Simulation summary

NiAl7 (Fm-3m); HSE06; computed band gap: 0.00 eV
ScSeCl (F-43m); PBEsol (remark: without LO-TO splitting); highest zone-center phonon frequency: 187 cm⁻¹
Rh7Ga (Fm-3m); OFR2; density of states within about 0.2 eV of the Fermi level: 1.047 states/eV per atom
CuZn2Ga (P4/mmm); r2SCAN; volume: 14.2 Å³ per atom